Calculated properties

At the HSE06 level, a (001) thin film of MnAl2Ge (thickness ≈ 8 Å, indices referred to the ordered cell, Tl substituted for the outermost Al) shows a magnetic moment of 0.9 μB/atom. According to r²SCAN, the neutral rhodium vacancy (V(Rh)) in rhombohedral RhPt3Al4 in R3 (32-atom host supercell) has a density of states within about 0.4 eV of the Fermi level of 0.358 states/eV per atom. According to PBEsol, TiVMo2N4 in P-6m2 has an elastic constant C33 of 846.0 GPa, an elastic constant C44 of 268.5 GPa, a Poisson's ratio (Hill average) of 0.208, a longitudinal speed of sound in a polycrystal of 9.462 km/s, a transverse speed of sound in a polycrystal of 5.743 km/s and an elastic Debye temperature of 897.5 K. According to r2SCAN+SOC, the (010) surface plane of orthorhombic ordered W0.5Mo0.5Ge2 in Cmmm (thickness t = 16.4 Å) has a work function of 4.5 eV. According to LDA, the (100) surface plane of tetragonal BaCuAlSi2 in I-4m2 (thickness t = 8.7 Å) (remark: doubtful: it includes the strain energy of another functional's geometry) has a surface energy of 1.0 J/m2. At the HSE06 level, a (100) thin film of cobalt distannide (approximately 13 Å thick, with Ge on the outermost Sn sites) shows a work function of 4.6 eV. According to PBEsol, a neutral Mg vacancy in MgScIrPt in P4mm (32-atom cell) has a density of states within about 0.4 eV of the Fermi level of 0.285 states/eV per atom. At the r²SCAN level, tetragonal Al4SbTe3 in I4/mmm shows a density of states within about 0.4 eV of the Fermi level of 0.317 states/eV per atom. According to r²SCAN, the (11-20) surface of Mg5Zn in P-6m2 (4.7 Å film) (remark: doubtful) has a density of states within about 0.2 eV of the Fermi level of 0.538 states/eV per atom. According to HISS, a (100) film of BaSr8Ca4 (about 7 Å thick (on the ordered crystal's own axes), with Eu for the outermost Ca) has a work function of 2.6 eV. According to HSE06, the (101) surface of Ca4PtAu in P4/mmm (12.1 Å film) has a work function of 2.8 eV. According to WC, a neutral O interstitial in Co5NiSe8 in I-4m2 (28-atom cell, from the pure elements) (remark: doubtful: it includes the strain energy of another functional's geometry) has a formation energy of -0.4 eV. According to PBEsol, La6Co2Pd in P-31m has a volume of 30 Å³/atom. At the HSE06 level, the (100) surface plane of orthorhombic Ag2S3 in Fdd2 (thickness t = 9.0 Å) shows a calculated band gap of 1.6 eV. At the HSE06 level, the (100) surface of Mg7Zn2Al2 in C2/m (10.6 Å film) (remark: doubtful: it includes the strain energy of another functional's geometry) shows a surface energy of 0.8 J/m2. According to r²SCAN, cubic RhAuCuZn in F-43m has a lattice constant a of 6.047 Å. According to vdW-DF-cx, neutral antisite antimony on the aluminum sublattice (Sb(Al)) (next to 2 P and 2 Sb) in orthorhombic ordered AlP0.2Sb0.8 in Imm2 (70-atom supercell, elemental reference states) (remark: doubtful: it includes the strain energy of another functional's geometry) has a formation energy of 1.3 eV. At the r²SCAN level, silver-site cobalt (Co(Ag)) in monoclinic AgNCO in P21/m (on 1 of 8 sublattice sites) shows a net spin moment of the cell of 2 μB and a largest spin moment on one atom of 1.815 μB. At the r2SCAN+D3(BJ) level, the (100) surface of Pd4AgSn in C2/m (4.2 Å film) (remark: doubtful) shows a density of states within about 0.2 eV of the Fermi level of 0.644 states/eV per atom. At the MS2 level, cubic IrAsTe in P213 shows a volume of 19 Å³/atom. At the PBEsol level, a (010) thin film of V3W3Cr2 (thickness ≈ 8 Å, indexed as {110} in the underlying tetragonal cell) shows a density of states within about 0.2 eV of the Fermi level of 0.834 states/eV per atom. At the PBEsol+DMFT level, the (001) surface plane of orthorhombic TaNbGe in Pnma (thickness t = 8.4 Å) shows a largest lasting moment of a d shell in the paramagnet of 0.130 μB, a largest instantaneous moment of a d shell of 1.749 μB and a mass enhancement of the quasiparticles of 1.065. According to PBEsol, neutral antisite boron on the nickel sublattice (B(Ni)) in tetragonal ScIr2NiB in P4/mmm (30-atom host supercell) has a density of states within about 0.4 eV of the Fermi level of 0.319 states/eV per atom. At the r²SCAN level, the (11-20) surface plane of hexagonal CaLaRh4In2 in P-6m2 (thickness t = 9.1 Å) shows a mean distance to the nearest neighbour of 2.691 Å, a distance between the film's outermost nuclei of 7.350 Å and a shortest distance between two atoms of 2.577 Å.